Computed values

- NH-decorated oxygen vacancy close to the a-SiO2/a-InGaZnO4 interface in model 2, within non-crystalline InGaZnO4, 0.5 Å from interface no. 2: HSE06 hybrid DFT (remark: one site in one model; the passivant doesn't stay bonded at the defect) net spin polarization N↑ − N↓ in charge state +1 1 Bohr magnetons, Hirshfeld spin population of the most spin-polarized atom, N, charge state +1 0.78 Bohr magnetons